First-principles data

Crystal & Space group & Case & Theory & Remark & A$_{dip}$(⁴⁷Ti) (A∥ = A$_{iso}$ + 2A_dip) [MHz] \\
\hline
HfSiO$_{4}$ & I4$_{1}$/amd, tetragonal & Ti atom occupying a Hf lattice site, charge -2, spin 1, about Cs symmetry, nucleus: Ti with 8 O at 2.12 to 2.71 Å, part of the defect and with the most spin & PBEsol on HSE06 geometries & transition-metal guests' couplings missed their lab check; the orbital term is left out, and may be large & -5.18 \\
β-Si$_{3}$N$_{4}$ & - & C atom occupying a Si lattice site paired with a Ti atom occupying a Si lattice site, charge -3, spin 1/2, about C1 symmetry, nucleus: Ti with 4 N at 1.91 to 2.07 Å, part of the defect and with the most spin & DD-PBE0 on HSE06 geometries & transition-metal guests' couplings missed their lab check; the orbital term is left out, and may be large & 15.6 \\
monoclinic ZrO$_{2}$ & - & Ga atom occupying a Zr lattice site paired with a Ti atom occupying a Zr lattice site, charge 0, spin 1/2, about C1 symmetry, nucleus: Ti with 7 O at 1.85 to 2.48 Å, part of the defect, 1.96 Å from the atom with the most spin & DFT-HSE06 & transition-metal guests' couplings missed their lab check; a lower, rearranged state exists; the orbital term is left out, and may be large & 0.21 \\
rutile (TiO$_{2}$) & - & Al atom occupying a Ti lattice site paired with a F atom occupying an O lattice site, charge -1, spin 1/2, about C1 symmetry, nucleus: Ti with 6 O at 1.92 to 2.00 Å, 3.57 Å from the atom with the most spin, mean of 2 alike & DFT-HSE06 & hardly checked against measurements for such a metal; the orbital term is left out, and may be large & -0.40 \\
β-Ga$_{2}$O$_{3}$ & - & Al atom occupying a Ga lattice site paired with a Ti atom occupying a Ga lattice site, charge 0, spin 1/2, on the Ga site with 6 O at a mean 2.00 Å and the Ga site with 6 O at a mean 2.00 Å, about C1 symmetry, nucleus: Ti with 6 O at 1.96 to 2.15 Å, part of the defect and with the most spin & DD-PBE0 on HSE06 geometries & transition-metal guests' couplings missed their lab check; the orbital term is left out, and may be large & 17.3 \\